* C₁₆H₁₈N₂O (space group P1̄, no. 2): r²SCAN+rVV10 elastic modulus c45 0.4 GPa, elastic modulus c46 0.3 GPa, elastic modulus c56 0.3 GPa
* Zr₆N₅ (space group C2/m, no. 12): DFT (r2SCAN) average QTAIM atomic volume of Zr 13.7 Å³, average QTAIM atomic volume of N 12.6 Å³
* MnAg₂Au₉ (space group P4/mmm, no. 123): DFT (r2SCAN) highest spin moment in any atom-centred sphere 4.38 Bohr magnetons
* aluminum oxyhydroxide (space group Cmc2₁, no. 36): r²SCAN+rVV10 magnitude of e²qQ/h at the H site 0.204 MHz, highest nuclear quadrupole resonance frequency of hydrogen 0.154 MHz
* K₂TlRhBr₆ (space group R3̄, no. 148): r²SCAN+rVV10 occupied Rh 4d band centre relative to the VBM -1.86 eV, Br 4p PDOS per atom integrated over occupied states 5.4, occupied Br 4p band centre relative to the VBM -2.05 eV
* La₂Ni₄AuAs₃ (space group P4̄m2, no. 115): DFT (r2SCAN) real part of the dielectric function at 633 nm 1.6, Im(ε) at 633 nm 15
* La₂AuS₄ (space group P2₁/c, no. 14): r²SCAN shifted to the HSE06 gap calculated absorption onset energy minus bandgap 0.25 eV, direct absorption onset at α = 10 μm⁻¹ 3.09 eV, direct optical absorption coefficient α at λ = 589 nm 0.00 per μm, ideal solar conversion efficiency of a 0.5 micron thick PV cell without phonon-assisted absorption 7.3 %
* Ta₂FeRuAs₂ (space group Pm, no. 6): hybrid DFT (HSE06) calculated minimum direct band gap 1.34 eV, calculated band gap with SOC 1.34 eV, calculated smallest same-k valence-to-conduction gap with SOC 1.34 eV
* Y₂InSbO₇ (space group Imma, no. 74): DFT (r2SCAN) effective hole mass parallel to a 0.69 m_e, b-axis hole effective mass 1.5 m_e, effective mass of holes in the c direction 4.6 m_e
* CsMgSb (space group P4/nmm): r²SCAN+rVV10 electron effective mass in the ab plane 0.25 m_e, electron effective mass m_e* along the c direction 1.1 m_e
* La₅InSn₂ (space group I4/mcm, no. 140): DFT (r2SCAN) volume per atom 33.6 A^3/atom
* HfTi₂O₆ (space group C2/m, no. 12): DFT (r2SCAN) elastic modulus c44 111 GPa, elastic modulus c55 96.0 GPa, elastic modulus c66 54.8 GPa, elastic modulus c15 3.7 GPa, elastic modulus c25 -2.2 GPa, elastic modulus c35 -67.6 GPa
* CsUSe₂ (space group R3̄m, no. 166): r²SCAN+rVV10 absorptive part of the interband relative permittivity at 3 eV 1.1, absorptive part of the interband relative permittivity at 5 eV 4.5
* C₁₆H₆N₄O₄ (space group P2₁, no. 4): DFT (r2SCAN) r2SCAN band gap before spin-orbit correction 1.42 eV
* Na2NpF6 (space group C2): hybrid DFT (HSE06) calculated E_gap 4.07 eV
* Rb₂SeBr₄ (space group I4/mmm, no. 139): r²SCAN+rVV10 energy above the hull (EAH) 39 meV/atom, crystal binding energy relative to isolated atoms 2.68 eV per atom, theoretical density 3.69 g/cm^3